Calculated properties

F5GaMg in C2221, no. 20 was studied in an optimally tuned hybrid (PBE-based), where its tuned percentage of short-range HF exchange equals 44.4 % and its spread Ω of the Wannier function used in the optimal tuning equals 0.60 Å².
Within HSE06, Cr4FeLiO8 in F-43m, no. 216 is found to have a HSE06 maximum zone-center phonon frequency without the non-analytical term correction of 703 cm⁻¹, a maximum IR mode intensity calculated with HSE06 of 4329 km/mol per formula unit, a HSE06 total integrated infrared absorption intensity per unit volume of 66.18 km/mol per Å³, a strongest IR line intensity normalized to the sum of all IR intensities, calculated with HSE06 of 46 % and a ν (strongest IR line, HSE06) of 461 cm⁻¹.
Within r2SCAN, the (11-21) surface of Nb2Mn3Al in P63/mmc is found to have an E_surf of 2.34 J m-2.
Within r2SCAN, with independent particles, IrPt4 in R-3m, no. 166 is found to have an imaginary part of the film's refractive index at 365 nm of 3.37 and a n (film, λ = 365 nm) of 1.50.